a mean-field microkinetic model on RPBE//rev-vdW-DF2 (worse than guessing on published processes) run on thermal (plasma-free) ALD of Rh on Rh(100), Rh(CH₂CHCH₂)(CO)₂ + O₂ chemistry, doses: 10 Pa for 2 s then 100 Pa for 10 s, with 5 s purges (remark: this model missed its lab check; the model has no sink for the precursor's carbon, so any that stays limits growth; saturation is unsure, as dense layers rebuild the surface; self-limited growth; the outcome rests on a by-product's vapour pressure, which is very unsure) finished: net GPC (Rh, 400 °C) = 1.3 atoms/nm²